PBE+D3 predicts that Cd₃ZnO₄(010) surface in C2/m, No. 12 (4.9 Å film) has a surface energy of 1.25 J/m².
TPSS predicts that a Zr_Hf center in HfNbC₂ in P4/mmm, No. 123 (1 in 8) has a density of states within about 0.4 eV of the Fermi level of 0.280 states/eV per atom.